Hg3 Mg1 Se3 Te1 in P3m1 was studied in AM05, where its C44 equals 10.88 GPa, its VRH Poisson's ratio equals 0.374, its polycrystalline longitudinal elastic wave velocity vl equals 3.064 km s⁻¹, its aggregate shear-wave velocity VS equals 1.373 km s⁻¹ and its Debye temperature (elastic) equals 147.8 K.

Within PET-OMat-S (machine-learned potential), Ga1 Pt2 Y3 in P4/mmm is found to have a C44 of 38.99 GPa, a VRH Poisson's ratio of 0.332, a polycrystalline longitudinal elastic wave velocity vl of 3.805 km s⁻¹, an aggregate shear-wave velocity VS of 1.908 km s⁻¹ and a Debye temperature (elastic) of 227.5 K.

Within PET-OMAD-S (machine-learned potential), Cd5 S3 Te2 in R3m is found to have a C44 of 12.75 GPa, a VRH Poisson's ratio of 0.362, a polycrystalline longitudinal elastic wave velocity vl of 3.598 km s⁻¹, an aggregate shear-wave velocity VS of 1.672 km s⁻¹ and a Debye temperature (elastic) of 184.0 K.

Within SevenNet-l3i5 (machine-learned potential), Zr2Pt3In2 in R-3m is found to have a C44 of 10.72 GPa, a VRH Poisson's ratio of 0.416, a polycrystalline longitudinal elastic wave velocity vl of 3.595 km s⁻¹, an aggregate shear-wave velocity VS of 1.365 km s⁻¹ and a Debye temperature (elastic) of 168.3 K.